Crystal  Space group  System  Functional  Remark  Result
adsorbate-free Ge(100) with buckled Ge-Ge dimers in a p(2×2) arrangement  -  O atom (bonded to C and Si; one of 3 alike) of intact adsorbed Si(OEt)4, coverage = 0.78/nm2  PBEsol ΔSCF on r²SCAN+rVV10 geometries  not checked against measurements  O 1s XPS chemical shift with respect to gaseous tetraethyl orthosilicate (O bonded to C and Si) 0.00 eV
silicon carbide (SiC)  P63mc, hexagonal  Cl substituting for C at the Si-core basal-plane 90° Shockley partial, 4H polytype, Burgers vector 1/3⟨1-100⟩, line along ⟨11-20⟩, glide plane (0001), core structure: glide set, with the double-period reconstruction, one defect per 12.3 Å of line  HSE06 on r²SCAN geometries  not checked against measurements  equilibrium charge state q at the dislocation core for E_F = E_VBM + E_g/2 3 e; stable q (bulk site, E_F − E_V = E_g/2) 3 e; Fermi level above the bulk VBM at which the defect at the core changes between charge states +3 and +2 1.79 eV; Fermi level above the bulk VBM at which the defect at the core changes between charge states +2 and +1 1.95 eV; Fermi level above the bulk VBM at which the defect at the core changes between charge states +1 and 0 2.54 eV; Fermi level above the bulk VBM at which the defect at the core changes between charge states 0 and -1 2.70 eV
V_O near the a-ZrO2/a-Al2O3 interface  -  3-coordinated site (all Zr) in amorphous ZrO2, 3.2 Å away from interface 1  r2SCAN  one site in one model; a metastable level in HSE06; the glass itself may hold the carrier; the same calculation in HSE06 missed its lab check  Fermi level above the amorphous ZrO2 VBM at which charge states +1 and 0 have equal formation energy 3.66 eV
amorphous oxide of Ga and Zn in the atomic ratio 5:1  -  O atom (bonded to 3 Ga; 3.27 Å from the defect) at an O vacancy holding one H (charge -1; as H on metal; the missing O was bonded to 2 Ga and 2 Zn; nearest metals Zn at 1.6 Å, Ga at 1.8 Å, Ga at 2.1 Å, Zn at 2.2 Å and Ga at 3.2 Å)  r2SCAN  such values missed their lab check; a learned potential made the glass; metals trap two of the electrons  ¹⁷O NMR quadrupolar coupling parameter C_Q -5.54 MHz; quadrupolar asymmetry parameter η_Q 0.73
2H-MoSe2:V (P63/mmc, [V] = 6.7×10²⁰ cm⁻³, 4.17% of Mo sites)  -  bulk layered material, ordered neutral dopants, lattice constants fixed at pristine r2SCAN+rVV10 values, SOC neglected  HSE06 on r²SCAN+rVV10 geometries  this method missed its lab check  calculated doping-induced change in the separation of the host-like conduction and valence band edges -0.072 eV
m-hafnia  -  tantalum–lutetium complex (Ta_Hf–Lu_Hf), charge +1, spin 1/2, about C1 symmetry, nucleus: Hf with 7 O at 2.06 to 2.18 Å, 2.16 Å from the atom with the most spin  r²SCAN on HSE06 geometries  the isotropic part lacks core polarization  ¹⁷⁷Hf Fermi contact hyperfine interaction -15.8 MHz; axial part (A∥ − A_iso)/2 of the ¹⁷⁷Hf hyperfine tensor -0.54 MHz
Hf2Si2O5N2 in non-crystalline form  -  one Ar atom, guest in the most stable position of one cell, its centre 2.68 Å from the nearest atom of the empty glass, nearest guest–host pair Ar–O at 2.84 Å  r²SCAN on r²SCAN+rVV10 geometries  not checked against measurements; a learned potential made the glass  gas insertion energy E_ins (w.r.t. the free gas, negative for binding) 0.36 eV
α-cristobalite SiO2(101) slab bearing 4.9 single silanols (≡Si-OH) per square nanometer of surface  -  band of the torsion of OH bonded to Si (the higher in wavenumber of 2 such; one mode per cell) at the reacting site after the step Hf-O-H* + GaMe3 → Hf-O-GaMe2* + CH4 (earlier: HfCl4 binds at O-H and loses Cl as HCl, then H2O replaces the grafted group's Cl with OH, releasing HCl (three times)), 1.6 nm² supercell  PBEsol  not checked against measurements; the product may have lower forms; rough, from few k-points  I_IR per cell (in-plane, x + y) 61 km/mol